DFT results

monoclinic zirconia (ZrO2) (C2/m), (100) surface plane, film 19.0 angstroms in thickness | r2SCAN meta-GGA | ionization potential: 7.31 eV
RbLiS (P4/nmm), (100) surface, 13.1 Å film | DFT (PBEsol) | ionization potential: 3.85 eV